Simulation summary

compound  case  theory  remark  energy of the initial state relative to the neutral dangling bond alone, H2 in the gas and a hole at the valence edge of Al0.25Ga0.75N [eV]
N dangling bond (backed by two Si and one Ga) near the interface of Si3N4 on the polar faces of Al0.25Ga0.75N  1.1 Å into the amorphous Si3N4 from interface 1, the metal face, (0001), of Al0.25Ga0.75N against Si3N4, total charge +1, reaction: N-H + H on an anion → bare N + H2  r²SCAN  one path at one site in one model; the H2 is bound to the site; not checked against measurements  -2.81